Simulation summary

Task: estimate the PBEsol on HSE06 geometries result for P on Ge's site next to Y on Ge's site in alpha-quartz GeO2 in P3121 (charge +1, spin 1/2, about C1 symmetry, nucleus: Y with 6 O at 2.04 to 3.00 Å, part of the defect, 2.48 Å from the atom with the most spin) (remark: a lower, rearranged state exists; the isotropic part lacks core polarization).
Answer: isotropic ⁸⁹Y hyperfine coupling a 5.95 MHz and axial ⁸⁹Y hyperfine coupling b (A∥ = a + 2b) 0.06 MHz

Task: estimate the PBEsol on HSE06 geometries result for La on Al's site next to Y on Al's site in alpha-Al2O3 in R-3c (charge +1, spin 1/2, about C1 symmetry, nucleus: Y with 10 O at 2.02 to 3.06 Å, part of the defect, 2.51 Å from the atom with the most spin) (remark: the isotropic part lacks core polarization).
Answer: isotropic ⁸⁹Y hyperfine coupling a 4.67 MHz and axial ⁸⁹Y hyperfine coupling b (A∥ = a + 2b) -0.59 MHz